compound, system, functional, remark, bond length O-Si [Å], bond length O-Ga (to the adsorbate) [Å]
α-cristobalite SiO2 (101) with silanol number αOH = 4.9 nm⁻² (single silanols), "surface O atom (bonded to Si, and to Ga of the adsorbate; 0.4 Å below the adsorbate-free surface's top heavy atom) beside the adsorbed product of the step Ga-O-H* + HfCl4 → Ga-O-HfCl3* + HCl (earlier: GaMe3 binds at O-H and loses Me as CH4, then H2O replaces the grafted group's Me with OH, releasing CH4 (twice)), adsorbed at an areal density of 0.61/nm²", r²SCAN+rVV10, the product may have lower forms, 1.59, 1.78